According to r²SCAN, Ga2B2AsSb3 (space group No. 6) has a density of states within about 0.2 eV of the Fermi level of 0.084 states/eV per atom.

According to r²SCAN, BiLa2MgO6 (space group No. 148) has a density of states within about 0.2 eV of the Fermi level of 0.434 states/eV per atom.

According to GGA-PBE, Pb2HgSe3 (space group Immm) (remark: doubtful) has a density of states within about 0.2 eV of the Fermi level of 0.105 states/eV per atom.

According to GGA-PBEsol, InSn (space group P63/mmc) (-1% biaxial strain in the (11-20) plane) (remark: doubtful) has a density of states within about 0.2 eV of the Fermi level of 0.556 states/eV per atom, a mean Fermi velocity of 10.64 10⁵ m/s and an energy relative to the unstrained cell of 0.769 meV/atom.

At the r²SCAN level, Cu2SeTe (space group No. 187) (-1.6% axial strain in the [0001] direction) shows a density of states within about 0.2 eV of the Fermi level of 0.569 states/eV per atom, a mean Fermi velocity of 6.453 10⁵ m/s, an energy relative to the unstrained cell of 0.553 meV/atom and a uniaxial stress, positive in tension of -0.736 GPa.

According to r²SCAN, PbCdCu2 (space group No. 225) has a density of states within about 0.2 eV of the Fermi level of 0.291 states/eV per atom and a mean Fermi velocity of 11.86 10⁵ m/s.

According to RPBE, MnSe (space group No. 194) (+3.6% (11-20) biaxial strain, out-of-plane dimension fixed) (remark: not the ground state) has a density of states within about 0.2 eV of the Fermi level of 0.568 states/eV per atom, a mean Fermi velocity of 4.334 10⁵ m/s, a spin polarisation near the Fermi level of 14.41 % and a largest spin moment on one atom of 3.832 μB.

At the r2SCAN+rVV10 level, ZnZrH6 (space group R-3m) (at 20 GPa) (remark: doubtful) shows a density of states within about 0.2 eV of the Fermi level of 0.029 states/eV per atom.

According to GGA-PBEsol, NaAs (space group No. 123) has a density of states within about 0.2 eV of the Fermi level of 0.294 states/eV per atom and a mean Fermi velocity of 11.08 10⁵ m/s.

At the WC level, MoTiCN (space group No. 156) (in the unit cell of ZrMoCN) shows a density of states within about 0.2 eV of the Fermi level of 0.927 states/eV per atom and a mean Fermi velocity of 2.360 10⁵ m/s.

At the GGA-PBEsol level, GaInP2 (space group No. 59) shows a density of states within about 0.2 eV of the Fermi level of 0.407 states/eV per atom.

At the r2SCAN+rVV10 level, ReVS2Te2 (space group No. 187) (in the unit cell of MoReS2Te2) shows a density of states within about 0.2 eV of the Fermi level of 0.350 states/eV per atom, a spin polarisation near the Fermi level of -17.42 % and a largest spin moment on one atom of 1.034 μB.

At the GGA-PBE level, NbTiLaKO6 (space group No. 216) shows a density of states within about 0.2 eV of the Fermi level of 0.197 states/eV per atom.

According to GGA-PBE, face-centered cubic Au has a density of states within about 0.2 eV of the Fermi level of 0.291 states/eV per atom, a mean Fermi velocity of 13.30 10⁵ m/s, a shear modulus (Hill average) of 18.72 GPa, a Young's modulus (Hill average) of 53.78 GPa, an elastic constant C11 of 155.5 GPa and an elastic constant C12 of 133.5 GPa. Experimentally, it has a shear modulus of 27.5 GPa, a Young's modulus of 78.5 GPa (fcc), a C11 of 196 GPa (single crystal) and a C12 of 163.1 GPa (single crystal, 300 K, adiabatic).

At the DFT-LDA level, face-centered cubic Pd shows a density of states within about 0.2 eV of the Fermi level of 2.058 states/eV per atom, a mean Fermi velocity of 3.113 10⁵ m/s, a shear modulus (Hill average) of 57.30 GPa, a Young's modulus (Hill average) of 158.6 GPa, an elastic constant C11 of 271.7 GPa and an elastic constant C12 of 206.1 GPa. When it is measured, the shear modulus is 48.3 GPa, the Young's modulus is 113 GPa (fcc), the C11 is 227.1 GPa (single crystal, 300 K) and the C12 is 173.5 GPa (single crystal).

According to GGA-PBEsol, Ti3HfSi4 (space group No. 6) has a density of states within about 0.2 eV of the Fermi level of 0.289 states/eV per atom.